Computed values

formula; space group; case; theory; remark; result
WGeSi; P4/nmm, #129; -; PET-MAD-S 1.6 (machine-learned potential); -; formation energy per atom -0.08 eV/atom
Sn3SrBa2O9; P4/mmm, #123; iron dopant on a tin site (site 1 of 2), 1 in every 6 substituted; LAK; doubtful; total spin magnetic moment of the cell 4 Bohr magnetons
Y3LaO6; P3m1, #156; (11-20)-oriented surface, slab thickness = 3.7 Å; r2SCAN+rVV10; -; CBM depth below vacuum 1.41 eV
Al2Zn; P-3m1, #164; (10-10)-oriented surface, slab thickness = 14.5 Å; DFT-PBEsol; -; work function Φ 4.24 eV
SnSi4Ge5; Cm, #8; neutral silicon vacancy defect (site 2 of 4), 30 atoms per supercell; DFT-PBEsol; -; "average outward breathing displacement of the defect's nearest neighbours -0.285 Å; greatest distance moved by any host atom 0.425 Å"
ZnCdS2; R3m, #160; (11-20)-oriented surface, slab thickness = 7.9 Å; DFT-HSE06; -; CBM depth below vacuum 3.60 eV
Ir2CoPdSi8; Cmmm, #65; copper dopant on an iridium site, 1 in every 4 substituted; DFT-r2SCAN; -; density of states N(E) averaged over approximately E_F ± 0.4 eV 0.207 states/eV per atom
Mn2LaGe2; I4/mmm, #139; (101)-oriented surface, slab thickness = 11.3 Å; DFT (LDA); -; "density of states N(E) averaged over approximately E_F ± 0.2 eV 0.809 states/eV per atom; spin polarization near the Fermi level -18.57 %; maximum local spin moment 2.684 Bohr magnetons"